First-principles data

Compound; Symmetry; Method; Computed band gap [eV]; experiment
Pb2Zn3SeTe4; I4mm; DFT-r2SCAN; 0.0; -
Ti2Rh; I4/mmm; DFT-HSE06; 0.0; Ti2Rh (phase not stated): band gap = 0 eV (a metal, no gap)